{"compound": "beta-Sn", "space_group": "I41/amd", "method": "PBE", "density of states within about 0.2 eV of the Fermi level [states/eV per atom]": 0.501, "mean Fermi velocity [10⁵ m/s]": 12.39}
{"compound": "Al4 Ni1 Pt3", "space_group": "R3, No. 146", "system": "+1% (0001) biaxial strain", "method": "r²SCAN", "lowest optical phonon at the zone centre (negative if imaginary) [cm⁻¹]": 93.01}
{"compound": "Nb1 O2", "space_group": "Pa-3, No. 205", "method": "LDA", "bulk modulus [GPa]": 287, "lab value": "Nb1 O2 (tetragonal, I41/a): bulk modulus = 234.19 GPa (296 K, isothermal, Hill average from single-crystal constants, ultrasonic pulse)"}
{"compound": "Mg1 S8 Zn7", "space_group": "P3m1, No. 156", "system": "+2% (0001) biaxial strain", "method": "PBE", "strain normal to the (0001) plane [%]": -1.222}
{"compound": "Cl1 F1 Sn1", "space_group": "P4/nmm, No. 129", "system": "with the lattice vectors of PbFCl", "method": "AM05", "lowest optical phonon at the zone centre (negative if imaginary) [cm⁻¹]": -47.75}
{"compound": "ZnAg3", "space_group": "Cmmm", "method": "PBEsol", "mean Fermi velocity [10⁵ m/s]": 10.39}
{"compound": "Sb1 Sc1 Se2 Te1", "system": "free-standing 2D crystal", "method": "GLLB-SC", "mean electron mass [m_e]": 0.18}
{"compound": "Al3 O6 Y1", "space_group": "C2/m, No. 12", "system": "-2.4% (001) biaxial strain", "method": "GLLB-SC", "remark": "doubtful", "hole mass (harmonic mean over directions) [m_e]": 1.400}
{"compound": "Al2 Cu5 Rh1", "space_group": "R-3m, No. 166", "method": "PBEsol", "density [g/cm³]": 7.950, "mean distance to the nearest neighbour [Å]": 2.465, "lattice constant a [Å]": 4.104, "lattice constant c [Å]": 20.39, "mean distance from the Rh site to its 14 nearest neighbours [Å]": 2.697}
{"compound": "Mo1 Se2 Te2 W1", "space_group": "P-6m2, No. 187", "method": "LDA", "mean electron mass [m_e]": 0.67}
{"compound": "Al1 Ga2 In1 O6", "space_group": "R3, No. 146", "system": "+2.4% (0001) biaxial strain", "method": "PBEsol", "lattice constant a [Å]": 5.200, "lattice constant c [Å]": 13.40, "density [g/cm³]": 5.989, "mean distance to the nearest neighbour [Å]": 1.963, "shortest distance from O to its first shell of neighbours [Å]": 1.945, "longest distance from O to its first shell of neighbours [Å]": 2.280}
{"compound": "Cl1 Fe2 P1", "space_group": "P4mm, No. 99", "system": "uniaxially strained by -1% along [110]", "method": "LDA", "calculated band gap [eV]": 0.00}